First-principles data

regular Al-O bond near the interface of Al2O3 on Si(001), 1.8 Å into the amorphous Al2O3 from interface 1, the upper (001) face of Si against Al2O3, total charge 0, reaction: Al-O + H2O → Al-OH + H-O by HSE (remark: one path at one site in one model; an end point may not be fully relaxed; more than one step, with one saddle converged; not checked against measurements) → ETS − E(site⁰) − E(H2O, gas) 0.54 eV